Relaxed structures from a DFT study of these cases:
- tetrakis(dimethylamido)zirconium adsorbed on a full inhibitor layer of aniline (bound by aniline + OH* → C6H6N* + H2O; 2.3 per nm²) on hydroxylated monoclinic ZrO2(-111), with 4.5 bridging OH per nm²
- the reaction O-H* + Zr(NMe2)4 → O-Zr(NMe2)3* + HNMe2 (Zr(NMe2)4 = tetrakis(dimethylamido)zirconium) at a full inhibitor layer of aniline (bound by aniline + OH* → C6H6N* + H2O; 2.3 per nm²) on hydroxylated monoclinic ZrO2(-111), with 4.5 bridging OH per nm²
- the reaction [C6H6N]* + Zr(NMe2)4 → NMe2* + [C6H6N]Zr(NMe2)3* (Zr(NMe2)4 = tetrakis(dimethylamido)zirconium) at a full inhibitor layer of aniline (bound by aniline + OH* → C6H6N* + H2O; 2.3 per nm²) on hydroxylated monoclinic ZrO2(-111), with 4.5 bridging OH per nm²
- the reaction Zr(NMe2)4 → Zr(NMe2)3* + NMe2* (Zr(NMe2)4 = tetrakis(dimethylamido)zirconium) at a full inhibitor layer of aniline (bound by aniline + OH* → C6H6N* + H2O; 2.3 per nm²) on hydroxylated monoclinic ZrO2(-111), with 4.5 bridging OH per nm²
- tetrakis(dimethylamido)zirconium adsorbed on a full inhibitor layer of aniline (bound by aniline + OH* → C6H6N* + H2O; 2.3 per nm²), less one molecule per cell, on hydroxylated monoclinic ZrO2(-111), with 4.5 bridging OH per nm²
- the reaction O-H* + Zr(NMe2)4 → O-Zr(NMe2)3* + HNMe2 (Zr(NMe2)4 = tetrakis(dimethylamido)zirconium) at a full inhibitor layer of aniline (bound by aniline + OH* → C6H6N* + H2O; 2.3 per nm²), less one molecule per cell, on hydroxylated monoclinic ZrO2(-111), with 4.5 bridging OH per nm²
- the reaction Zr(NMe2)4 → Zr(NMe2)3* + NMe2* (Zr(NMe2)4 = tetrakis(dimethylamido)zirconium) at a full inhibitor layer of aniline (bound by aniline + OH* → C6H6N* + H2O; 2.3 per nm²), less one molecule per cell, on hydroxylated monoclinic ZrO2(-111), with 4.5 bridging OH per nm²
- the reaction [C6H5N]H* + Zr(NMe2)4 → [C6H5N]Zr(NMe2)3* + HNMe2 (Zr(NMe2)4 = tetrakis(dimethylamido)zirconium) at a full inhibitor layer of aniline (bound by aniline + OH* → C6H6N* + H2O; 2.3 per nm²), less one molecule per cell, on hydroxylated monoclinic ZrO2(-111), with 4.5 bridging OH per nm²

They can include metastable forms and reference structures, such as a clean host or a free molecule. Learned potentials proposed many of the starting structures, and made any amorphous part.

A slab (C18H39N5O76Zr37), relaxed in r2SCAN+rVV10 with the first 45 atoms held:
175
Lattice="11.9703 0 0 -4.9808 11.1149 0 0 0 30" pbc="T T F"
H 0.136 2.003 6.001
H 6.455 5.707 6.001
H 0.808 9.414 6
H 7.439 2.711 6.131
H 1.79 6.416 6.131
H -3.862 10.115 6.135
O -0.314 2.757 6.399
O 6.005 6.461 6.4
O 0.357 10.167 6.4
O 7.946 3.331 6.665
O 2.297 7.037 6.664
O -3.355 10.739 6.665
O 10.665 0.424 7.316
O 5.014 4.129 7.315
O -0.636 7.834 7.316
O 4.149 0.677 7.63
O 8.146 0.699 7.563
Zr 9.684 2.355 7.648
O -1.501 4.382 7.631
O 2.496 4.404 7.561
Zr 4.033 6.059 7.648
O -3.155 8.109 7.562
O 4.819 8.087 7.63
Zr -1.617 9.764 7.648
Zr 3.741 2.632 8.046
Zr -1.91 6.337 8.046
Zr 4.411 10.042 8.046
Zr 6.226 0.108 8.101
Zr 0.575 3.813 8.1
Zr 6.894 7.518 8.101
O 1.751 2.014 8.175
O 8.07 5.719 8.178
O 2.42 9.424 8.178
Zr 0.501 0.4 8.405
Zr 6.821 4.106 8.405
Zr 1.17 7.811 8.405
O 5.89 2.14 8.743
O 0.24 5.845 8.743
O 6.559 9.55 8.743
O -0.659 2.231 9.026
O 5.661 5.936 9.027
O 0.01 9.641 9.027
O 8.57 3.07 9.241
O 2.919 6.775 9.241
O -2.731 10.48 9.241
O 3.798 3.021 9.984
O -1.864 6.703 9.984
O 4.471 10.429 9.999
O 6.689 0.188 10.325
O 1.019 3.888 10.301
O 7.356 7.596 10.326
O 6.571 4.014 10.538
O 0.915 7.73 10.543
O 0.249 0.321 10.551
Zr -0.092 5.731 10.84
Zr 5.556 2.032 10.861
Zr 6.208 9.456 10.888
O 4.244 0.48 11.031
O 4.917 7.873 11.03
O -1.403 4.159 11.082
Zr 6.056 6.028 11.118
Zr -0.267 2.339 11.173
Zr 0.399 9.75 11.159
Zr -2.68 10.967 11.245
Zr 8.624 3.517 11.28
Zr 2.965 7.248 11.26
O 9.75 1.721 11.427
O 4.104 5.448 11.4
O -1.571 9.14 11.385
Zr 8.458 0.145 11.617
Zr 2.784 3.885 11.575
Zr -2.871 7.573 11.58
O 1.797 1.897 11.874
O 8.12 5.528 11.902
O 2.481 9.279 11.89
O 7.298 1.982 12.106
O 1.643 5.684 12.056
O -3.995 9.412 12.122
O 4.565 2.995 12.44
O -1.12 6.61 12.423
O 5.228 10.302 12.499
O 6.141 6.525 13.132
O -0.242 2.737 13.222
O 0.432 10.185 13.152
O 3.313 7.29 13.421
O -2.34 11.076 13.384
O 8.933 3.576 13.547
O 8.163 0.073 13.749
O 2.475 3.798 13.702
O -3.223 7.448 13.683
Zr 1.516 1.767 14.004
Zr 7.861 5.457 14.023
Zr 2.17 9.164 13.996
O 0.922 7.584 14.207
Zr -3.528 9.501 14.309
O 0.248 0.184 14.38
Zr 7.623 2.014 14.381
Zr 4.533 3.299 14.417
Zr 2.091 5.794 14.377
Zr -1.085 6.979 14.365
O 5.664 1.463 14.462
O 6.578 3.886 14.478
Zr 5.083 7.28 14.631
Zr 5.248 10.661 14.57
O 0.124 5.19 14.71
O -1.467 8.935 14.724
Zr -1.251 3.648 14.828
O 6.503 8.891 14.76
Zr -0.692 10.98 14.751
O 4.165 5.35 14.984
O 3.975 9.064 15.038
O 3.283 1.79 15.115
O -2.351 5.464 15.088
O 9.732 1.641 15.193
O 0.525 2.623 15.72
O 6.724 6.361 15.731
O 1.126 10.083 15.656
O -2.548 10.544 16.02
H 1.676 10.774 16.065
H 1.072 3.199 16.264
H 6.411 5.627 16.268
H 0.119 7.986 16.27
H 2.045 0.214 16.423
N 2.217 6.327 16.489
N 7.366 1.665 16.614
H 6.06 3.956 16.859
H 8.226 4.375 16.943
H 3.051 5.911 16.888
N 5.259 10.697 16.959
H 0.069 0.688 17.057
N 10.18 3.57 17.146
C 6.14 1.851 17.23
C 0.212 7.503 17.233
H 7.269 10.053 17.2
Zr 9.29 1.547 17.306
C 5.513 3.118 17.265
H 3.592 9.47 17.418
C 1.364 6.732 17.494
H 5.153 8.648 17.503
C 6.617 10.891 17.477
C 9.087 4.444 17.608
H 9.4 5.493 17.636
C 4.637 9.602 17.702
H -0.109 4.721 17.76
C 5.427 0.799 17.855
C 4.272 3.315 17.861
H 3.847 4.312 17.877
H 0.886 10.924 17.907
H 0.047 2.973 18.037
C -0.651 3.813 18.044
H -1.551 8.441 17.976
C -0.69 7.832 18.235
C 4.181 1.002 18.435
C 3.582 2.257 18.437
H 8.764 4.156 18.622
H 6.619 10.963 18.572
C 1.592 6.382 18.842
H 4.698 9.785 18.784
H 3.678 0.156 18.892
H 2.614 2.412 18.898
H -0.995 3.948 19.075
H 2.489 5.822 19.094
H 7.502 1.095 19.185
N 9.583 1.462 19.36
C -0.477 7.42 19.546
C 0.688 6.713 19.838
H -0.388 1.717 19.941
C 8.285 1.184 19.951
H -1.184 7.667 20.328
C 10.601 1.528 20.378
H 8.28 0.238 20.513
H 7.957 1.984 20.632
H 0.892 6.407 20.859
H 10.661 0.59 20.951
H 10.399 2.332 21.103
